Computed values

Q: What does SCAN give for Ag2TaSbO6 (space group C2/c)?
A: The formation energy per atom is -1.62 eV atom⁻¹.

Task: estimate the r²SCAN result for triclinic Nb2ScZnN5 (space group P-1).
Answer: formation energy per atom -1.06 eV atom⁻¹

Task: estimate the r²SCAN+U+rVV10 result for monoclinic Sn2MgO5 (space group Pm) (spin polarisation off).
Answer: formation energy per atom -2.22 eV atom⁻¹

Task: estimate the r²SCAN+rVV10 result for trigonal Ta3C2O2 (space group P-3m1).
Answer: formation energy per atom -1.46 eV atom⁻¹